Computed values

According to DD-PBE0 on HSE06 geometries, an oxygen–aluminum divacancy in θ-aluminium oxide (charge +1, spin 1, on the Al site with 4 O at a mean 1.77 Å and the O site with 3 Al at a mean 1.83 Å, about C1 symmetry, nucleus: O with 2 Al at 1.89 to 1.90 Å, with the most spin) has a ¹⁷O isotropic hyperfine coupling constant of -26.1 MHz, an anisotropic ¹⁷O hyperfine coupling constant b (A∥ = a + 2b) of -67.7 MHz, a C_Q(¹⁷O) of -15.9 MHz and an integrated spin magnetization in the atom's Voronoi volume of 0.924 electrons.